- HfTi2V6Mn3 (Immm), under biaxial strain of -3.6% in the (001) plane: r²SCAN unit-cell parameter a 4.055 Å, unit-cell parameter b 8.397 Å, lattice constant c 9.192 Å, mass per unit volume 7.902 g/cm3, ⟨d_NN⟩ 2.475 Å, d_min(Ti–first shell) 2.513 Å
- LaYAuGe (Amm2): PBEsol computed energy band gap 0.00 eV
- YTlSSe (P-6m2): LDA lowest q = 0 optical phonon frequency ν_opt (minus sign if imaginary) 37.84 1/cm
- In4Te3N (Pm-3m): PET-OMAD-S (machine-learned potential) formation energy per atom 0.28 eV/atom
- ScZnGaIn (Pmmm): MACE-MPA-0 (machine-learned potential) lowest q = 0 optical phonon frequency ν_opt (minus sign if imaginary) 82.84 1/cm
- LiCuHfBr6 (R3), shear strain of +2.25% between the [1-100] and [0001] directions: rVV10 lowest q = 0 optical phonon frequency ν_opt (minus sign if imaginary) 47.69 1/cm
- PdPt5Ag2 (Immm), uniaxial strain ε = -0.8% along [001]: PET-OMat-S (machine-learned potential) lowest q = 0 optical phonon frequency ν_opt (minus sign if imaginary) 72.99 1/cm
- Ba3NiO4 (R-3c): SOGGA net magnetic moment μ 0.25 μB per atom
- MnNi3Ga2 (P-3m1), under biaxial strain of -1.5% in the (0001) plane: HSE06 mean density of states in a window of roughly ±0.2 eV centred on E_F 0.423 states/eV per atom, spin polarisation in the vicinity of the Fermi level -52.15 %, maximum site-projected spin moment 4.150 Bohr magnetons
- ScAlN2 (P4/mmm), +0.8% biaxial strain in the (001) plane: DD-r2SCANH computed smallest direct gap 1.858 eV
- stannite Cu2CdSiTe4 (I-42m): PBEsol (remark: without LO-TO splitting) highest phonon wavenumber at q = 0 (without LO–TO splitting) 349 1/cm
- Sc3AlN4 (Cmmm): HSE06 computed energy band gap 1.32 eV
- Cd2Be2S3Se (R3m), uniaxial strain ε = -1.5% along [1-100]: PBEsol energy relative to the unstrained structure 0.997 meV atom⁻¹, stress along the uniaxial loading direction (positive for tension) -1.067 GPa
- Ti4Co3Cu (Pmmm), shear strain of +4.5% between the [100] and [010] directions: MVS net magnetic moment μ 0.22 μB per atom
- CoAl2 (Fm-3m): LDA elastic stiffness coefficient c44 51.30 GPa, polycrystalline Poisson's ratio ν (Hill average) 0.316, aggregate compressional wave velocity V_P 6.880 km/s, speed of sound (shear waves, polycrystal) 3.570 km/s, Debye temperature Θ_D from the average sound velocity 489.9 K
- LiAu2SbS4 (I-4): MS2 (remark: doubtful: the gap is so narrow that the bands may be crossed or inverted) computed energy band gap 0.12 eV
- Mg3ZnO4 (Pmmm): rigid-ion Morse (force field) atomic volume 9.4 Å³/atom
- SrNiCu2 (R-3m): PBEsol+DMFT largest local d moment surviving at long times in the paramagnet 0.110 Bohr magnetons, highest instantaneous on-site magnetic moment of the d electrons 0.939 Bohr magnetons, quasiparticle mass enhancement 1.282
- copper(II) sulphide (CuS) (Fm-3m): PBEsol+DMFT largest local d moment surviving at long times in the paramagnet 0.023 Bohr magnetons, highest instantaneous on-site magnetic moment of the d electrons 0.532 Bohr magnetons, quasiparticle mass enhancement 1.028
- CaPb2Br6 (R-3m): rVV10 formation energy per atom -1.56 eV/atom
- Ga2AlAs3 (P3m1): r2SCAN0 computed smallest direct gap 2.549 eV
- Mg2Hf2AsP3 (Pm): PBEsol formation energy per atom -0.88 eV/atom
- PdZnSb2 (P-3m1): r²SCAN formation energy per atom -0.24 eV/atom
- YTiBr6 (R3): HSE06+D3(BJ) (remark: doubtful) computed energy band gap 2.51 eV
- GdCuO2 (P63/mmc): PET-OMat-S (machine-learned potential) lowest q = 0 optical phonon frequency ν_opt (minus sign if imaginary) 39.75 1/cm
- Rh7Sn (Fm-3m): PBEsol lowest q = 0 optical phonon frequency ν_opt (minus sign if imaginary) 106.1 1/cm, electron-phonon coupling parameter 0.345, electron mean free path at 300 K 6.577 nm
- MnPd5 (P-62m): r²SCAN (remark: not the ground state) atomic volume 15.0 Å³/atom
- HgZn4SeTe4 (Cm), +0.75% biaxial strain in the (001) plane: Stillinger-Weber (force field) (remark: without LO-TO splitting) highest phonon wavenumber at q = 0 (without LO–TO splitting) 301 1/cm
- Sc2In3GaN6 (C2/m): r²SCAN hole effective mass m_h* harmonically averaged over directions 0.603 m_e
- HgSbO2F (P21/m), same cell size and shape as CdSbO2F: r2SCAN+rVV10 (remark: doubtful: a control may not isolate what it is meant to, or may not be quite as described; without LO-TO splitting) highest phonon wavenumber at q = 0 (without LO–TO splitting) 681 1/cm
- gallium mononitride (GaN), uniaxial strain ε = +2.4% along [11-20]: DD-r2SCANH computed smallest direct gap 3.380 eV; vs experimental value: unstrained GaN (2H, P63mc): band gap = 3.4 eV
- CaRh2GaGe (I4mm): r²SCAN intrinsic resistivity at 300 K 16.9 uOhm cm